Computed values

Electrons in Cd3(BO3)2 (Pnnm) was studied in HSE06 + SOC, where its Seebeck coefficient S at T = 900 K and doping concentration 1e+18 cm⁻³ equals -514 uV/K, its Seebeck coefficient S at T = 900 K and doping concentration 1e+19 cm⁻³ equals -318 uV/K and its Seebeck coefficient S at T = 900 K and doping concentration 1e+20 cm⁻³ equals -140 uV/K.
Within DFT-r2SCAN, GdY15O24 (C2) (remark: without LO-TO splitting) is found to have an ω_max(Γ) of 591 cm-1.
Within r2SCAN+rVV10, Cu4ZrTe4 (I-42m) (evaluated at temperature T = 300 K) is found to have an a-axis phonon thermal conductivity κ_ph of 3.7 W m⁻¹ K⁻¹, a κ_L,b of 3.7 W m⁻¹ K⁻¹ and a lattice thermal conductivity along the c axis of 2.9 W m⁻¹ K⁻¹.
Within HSE06 + SOC, holes in In(TeO3)Cl (P21/c) is found to have a Seebeck coefficient S at T = 600 K and doping concentration 1e+18 cm⁻³ of 764 uV/K, a Seebeck coefficient S at T = 600 K and doping concentration 1e+19 cm⁻³ of 565 uV/K, a Seebeck coefficient S at T = 600 K and doping concentration 1e+20 cm⁻³ of 368 uV/K and a Seebeck coefficient S at T = 600 K and doping concentration 1e+21 cm⁻³ of 177 uV/K.